{"formula": "vitreous Al2SiO5", "case": "one Ne atom", "xc": "rev-vdW-DF2 on r2SCAN+rVV10 geometries", "remark": "not checked against measurements; a learned potential made the glass; in some cells counted from a lower form of the glass", "activation energy for diffusion, from the most stable site to the top of the easiest path through the glass (median of 5 cells) [eV]": 1.66}
{"formula": "Si(001)-2×1 with all other surface sites capped by H", "case": "band of the bend of GeH bonded to Ge and two Si (2 modes per cell) at the reacting site after the step SiH4(g) → SiH3* + H* (at the two atoms of one dimer (bare Ge and bare Ge)), cell covering 2.4 square nanometres", "xc": "r2SCAN+rVV10", "remark": "not checked against measurements; the product may have lower forms", "out-of-plane IR intensity per cell [km/mol]": 0.5}
{"formula": "Al(CH3)2(Cp)* → Al(CH3)(Cp)* + CH3* on the Al/Rh-terminated RhAl(110) surface", "xc": "harmonic transition-state theory on RPBE//rev-vdW-DF2", "remark": "an adsorbate's ring lies on the surface, and has nearly left its metal", "log10(k1/s⁻¹), forward step, T = 200 °C": 11.3, "log10(k1/s⁻¹), forward step, T = 300 °C": 11.6, "log10(k1/s⁻¹), forward step, T = 400 °C": 11.8, "300 °C reverse rate constant per site at unit coverages, log10(k/s⁻¹)": 8.9}
{"formula": "Q³ α-cristobalite SiO2(101) surface (4.9 SiOH nm⁻²)", "case": "band of the O-H stretch of hydrogen-bonded OH bonded to Si (one mode per cell) at the reacting site before the step O-HfCl3* + iPrOH → O-HfCl2(OiPr)* + HCl (earlier: HfCl4 binds at O-H and loses Cl as HCl), cell covering 1.6 square nanometres", "xc": "r2SCAN+rVV10", "average length of the stretching bonds [angstrom]": 0.969, "Cartesian force constant of the bonded pair projected onto the bond axis [eV/Å²]": 45.3, "HB length (H...Cl) [angstrom]": 2.26}
{"formula": "second transition state in the aqueous oxidation of the Si-H bond of Si(SiH3)2F-H (a cluster model of silicon) by ClO⁻", "case": "3 further explicit waters, etchant at 1 mol/L, multistep oxidation; at this point: H-O forms, Si-H breaks and O-Cl breaks", "xc": "ωB97M-V/SMD//B3LYP-D4", "Wiberg bond index of the Si–H bond to the leaving group": 0.56, "partial charge on the central Si from IAO population analysis [e]": 0.88, "IAO charge q(H) of the leaving atom [e]": -0.17}
{"formula": "baddeleyite (ZrO2)", "case": "Ge dopant on a Zr site neighboring a Nb dopant on a Zr site (GeZr–NbZr), charge 0, spin 1/2, about C1 symmetry, nucleus: Zr with 7 O at 2.05 to 2.28 Å, 3.65 Å from the atom with the most spin", "xc": "PBEsol on HSE06 geometries", "remark": "hardly checked against measurements for such a metal; this charge is never the stable one; the isotropic part lacks core polarization", "⁹¹Zr dipolar hyperfine term T (A∥ = a_iso + 2T) [MHz]": -1.57}
{"formula": "Al2O3 (amorphous, 7.2 surface OH per nm²)", "case": "C atom (in a molecule with no bond to the surface; bonded to H, 2 C and Mo; one of 12 alike) of intact adsorbed Mo(C6H6)2, surface coverage 0.90 nm⁻²", "xc": "HSE06 ΔSCF on r2SCAN+rVV10 geometries", "remark": "not checked against measurements; one small patch, and a learned potential made the glass; the surface is metastable, as it has a lower form", "core-level C 1s binding-energy shift (relative to C bonded to H, 2 C and Mo in gaseous Mo(C6H6)2) [eV]": -0.70}
{"formula": "low-density amorphous InGaZnO4 (5.24 g/cm³)", "case": "O atom (bonded to 1 In, 1 Ga and 1 Zn; 3.12 Å from the defect) at an O vacancy with one H 3.7 Å away (charge -1; as H on metal; the missing O was bonded to 1 In and 2 Zn; the metals nearest to the vacant site are In at 1.7 Å, Zn at 1.8 Å, Zn at 1.9 Å, Zn at 2.5 Å and Zn at 3.2 Å)", "xc": "HSE06 on r2SCAN geometries", "remark": "such values missed their lab check; a learned potential made the glass; metals trap two of the electrons, and in HSE06 such forms are almost never as stable as charge +1", "NQCC C_Q for ¹⁷O [MHz]": 4.93}